Crystal  System  Functional  Remark  O 1s XPS binding energy shift (initial-state approximation) referenced to the mean of all O sites in the defect-free film [eV]  Initial-state contribution to the O 1s binding energy shift, referenced to the same atom with no defect present [eV]
amorphous InGaZnO4  O atom (neighbours Ga at 1.92 Å (which has 4 O), Zn at 1.97 Å (4 O), In at 2.13 Å (5 O), Zn at 2.25 Å (5 O); 2.48 Å from the defect) at an O vacancy (charge 0; the missing O was bonded to 3 In and 1 Ga; nearest metals Ga at 1.8 Å, In at 2.0 Å, In at 2.3 Å, In at 2.6 Å and Ga at 3.6 Å)  r2SCAN meta-GGA  not checked against measurements; a learned potential made the glass; it may ionize in a larger cell; with the core hole its sign may differ  0.62  0.25